Calculated properties

When the point defect Al_{Ti}⁰ in intermetallic TiPtAl (P6₃/mmc, #194) (supercell of 36 atoms) is calculated with r2SCAN, the density of states within about 0.4 eV of the Fermi energy is 0.660 states/eV per atom.
When Sc₄AsS₂ (Cmcm, #63) is calculated with PBEsol, the cell volume per atom is 18.5 A^3/atom.
When the (010) surface of Al2Cu (P21/m) (8.4 Å film) is calculated with r2SCAN+D4 (remark: doubtful), the density of states within about 0.2 eV of the Fermi energy is 0.256 states/eV per atom.
We ran SG4 on the (10-10) surface of ScAu5 (P-62m) (13.0 Å film) (remark: doubtful: it includes the strain energy of another functional's geometry) and found that its surface energy per unit area is 1.25 J/m2.
We ran r2SCAN+SOC on the point defect V_{Al}⁰ (5-fold site) in intermetallic La₂Pd₄InAl₃ (C222, #21) (supercell of 30 atoms) and found that its density of states within about 0.4 eV of the Fermi energy is 0.596 states/eV per atom.
When a neutral Pt-on-Ru antisite (site 2 of 2) in Ru4Pt3 (I4/mmm) (35-atom cell, Ru-rich) is calculated with PET-OMat-S (machine-learned potential), the formation energy is -0.01 eV.
When the point defect Br_{Se} (5-fold site) in IrIn₆Se₂S (P1, #1) (on 1 of 6 sublattice sites) is calculated with r2SCAN (remark: doubtful: the average over energy may be far from the value at the Fermi level itself, and can even change the other way), the density of states within about 0.4 eV of the Fermi energy is 0.149 states/eV per atom.
When a nanosheet of hafnium zirconium tin sulfide (Hf₂ZrSnS₈) (C2/m, #12) (layer count 2) is calculated with HSE12, the calculated minimum vertical band gap is 2.404 eV and the directionally averaged hole effective mass (harmonic mean) is 0.383 m_e.
We ran r2SCAN on In substituting for Ti in B2 TiRu (Pm-3m) (1 in 16) and found that its density of states within about 0.4 eV of the Fermi energy is 0.227 states/eV per atom.
When the (111) surface of ZrCd3 (Pm-3m) (10.0 Å film) is calculated with HSE06 (remark: doubtful: it includes the strain energy of another functional's geometry), the surface energy per unit area is 1.06 J/m2.
When the (110) surface plane of titanium iron nitride (Ti₃FeN) (Cmcm, #63) (5.7 Å thick) is calculated with HSE06, the E_vac − EF is 2.96 eV.
We ran HSE06 on Mn substituting for Si (site 5 of 6) in SnGe3Si3 (Cm) (1 in 18) (remark: doubtful: the moment doesn't fit the electron count, so bands are partly filled on this k-mesh) and found that its calculated gap between the highest occupied and lowest unoccupied levels is 0.000 eV, its total spin magnetic moment of the cell is 4 Bohr magnetons and its maximum atom-resolved spin moment is 4.126 Bohr magnetons.
When the point defect V_{Si}⁰ (site 3 of 5) in Sn₅Ge₂Si₅ (P3m1, #156) (supercell of 36 atoms) is calculated with r2SCAN, the density of states within about 0.4 eV of the Fermi energy is 0.180 states/eV per atom.
We ran r2SCAN+D3(BJ) on the point defect Ti_{Sc} in scandium indium nitride (ScIn₂N₃) (P3̄m1, #164) (on 1 of 4 sublattice sites) and found that its energy of substitution is 1.76 eV.
We ran r2SCAN on WSiO4 (I41md) (remark: doubtful: the cell and its end members may not have kept one structure) and found that its mixing enthalpy with respect to P42/mnm SiO₂ and P42/mnm WO₂ is 180.1 meV/atom.
When a (110) slab of intermetallic BaPdGa (~10 Å thick, indexed on the ordered crystal's axes, outermost Ba replaced by La) is calculated with PBEsol, the mean nearest-neighbor separation is 2.641 angstrom, the thickness between the outermost atoms is 7.882 angstrom and the nearest-neighbour separation between a substitutional atom and the host film is 2.659 angstrom.
When the (100) intermetallic SrCa₂Ga₂ surface (I4/mmm, #139) (14.5 Å thick) is calculated with PET-MAD-S 1.6 (machine-learned potential), the surface energy per unit area is 0.60 J/m2.
When Sr₂Pb₄TeSe₅ (C2/m, #12) is calculated with r2SCAN, the average electron effective mass is 0.23 m_e.
When TiSb3P (Pm) is calculated with r2SCAN, the density of states within about 0.4 eV of the Fermi energy is 0.587 states/eV per atom and the highest Gamma-point phonon wavenumber of the calculated cell is 328.3 cm⁻¹.
When Zn₃AsPO₈ (P1, #1) is calculated with SCAN+rVV10, the directionally averaged hole effective mass (harmonic mean) is 2.059 m_e.
We ran r2SCAN on the (101) intermetallic Sc₅PtAu₄ surface (P4/mmm, #123) (13.2 Å thick) and found that its E_vac − EF is 3.53 eV.
We ran r2SCAN on Se substituting for Ir in IrO2 (Pa-3) (25% Se) and found that its a-axis length is 4.916 angstrom.
When the point defect Cl_{Te} in In₃SbTe₂ (C2/m, #12) (on 1 of 10 sublattice sites) is calculated with r2SCAN (remark: doubtful: it includes the strain energy of another functional's geometry), the energy of substitution is -0.71 eV.
When the (100) surface plane of francium platinum hydride (Fr₂PtH₂) (I4/mmm, #139) (6.6 Å thick) is calculated with MS-PBEl, the E_vac − EF is 2.26 eV.